DFT results

[r²SCAN] non-crystalline HfO2 bearing 6.7 OH nm⁻², then with Cl in place of OH at 6.7 nm⁻², recoil ejection of HfCl from the surface, collective outward surface-normal kick of HfCl, 2 Hf-O and 3 Hf-Cl substrate bonds, Hf 2.37 Å below the highest atom, 1.19 nm² cell, 0 K (remark: a learned potential made the glass): mean length of its Hf-O bonds to the surface (before the kick) = 1.97 Å, mean length of its Hf-Cl bonds to the surface (before the kick) = 2.60 Å, Hf-Cl bond length within the group (before the kick) = 2.38 Å, total Bader charge of the group (before the kick) = 1.84 e, Bader charge of the kicked Hf (before the kick) = 2.48 e, mean Bader charge of the Cl bonded to it (before the kick) = -0.65 e